Calculated properties

| compound | space group | system | functional | computed VBM–CBM gap [eV] |
|---|---|---|---|---|
| Ga3Al2BN6 | Cm, #8 | pressurized to 6 GPa | PBEsol | 3.15 |
| BN | - | sheet | LDA | 4.62 |
| TlSbO2 | P4mm, #99 | -0.75% (001) biaxial strain | PBE | 1.07 |
| Cu2CdSnTe4 | I-42m, #121 | pressurized to 1.5 GPa | PBE+D3 | 0.00 |
| YInGaN3 | Imm2, #44 | using the YInAlN3 cell parameters | PBE | 0.71 |
| ordered GaTe0.5Se0.5 | - | sheet, biaxially strained in plane by -0.5% | HSE06 | 1.99 |
| Y2FeCo3B4 | C222 | +3.6% uniaxial strain along [001], other dimensions held | PBEsol | 0.00 |
| Pb3CdS4 | R-3m, #166 | +2% (0001) biaxial strain | PBE | 0.67 |